Simulation summary

Formula  Symmetry  Case  Method  Remark  log10 of the iodine solubility (atoms per host atom) at 100 °C  log10 of the iodine solubility (atoms per host atom) at 400 °C  log10 of the iodine solubility (atoms per host atom) at 800 °C
TiAlN2  I41/amd  interstitial I, I takes a site of N and pushes that atom out, under 1 bar each of HI and H2, if no compound forms  RPBE on rescaled r²SCAN geometries  not checked against measurements; the small cell strains the interstitial, raising its energy  -189.7  -107.7  -69.5